Simulation summary

| compound | symmetry | system | theory | remark | result | lab value |
|---|---|---|---|---|---|---|
| BaGa3Al | I4mm, no. 107 | - | WC | - | electronic DOS in a window of about ±0.2 eV centered on the Fermi energy 0.303 states/eV per atom | - |
| Cu2Co2PtNi | P4/mmm, no. 123 | - | r2SCAN | without LO-TO splitting | highest optical phonon frequency at Γ 273 cm^-1 | - |
| Cd2SnSe4 | I-42m | - | HSE06 | - | calculated VBM–CBM gap 1.97 eV | - |
| IrAsTe | P213 | on the lattice of IrSbTe | LDA | - | calculated minimum vertical band gap 1.252 eV | - |
| Cs3KAu2AsP | Pm, no. 6 | +2% biaxial strain in the (001) plane | r2SCAN | - | lowest zone-center optical phonon frequency (negative if imaginary) 26.77 cm^-1 | - |
| Pt5Rh | P4/mmm, no. 123 | - | HSE06 | - | electronic DOS in a window of about ±0.2 eV centered on the Fermi energy 1.342 states/eV per atom | - |
| alpha-Bi2O3 | P21/c | +0.8% biaxial strain in the (001) plane | B3LYP | - | calculated minimum vertical band gap 4.033 eV | unstrained Bi2O3 (β, tetragonal, P-421c): band gap 2.58 eV |
| MgScNS | P4/mmm, no. 123 | - | LDA | - | lowest zone-center optical phonon frequency (negative if imaginary) -197.8 cm^-1 | - |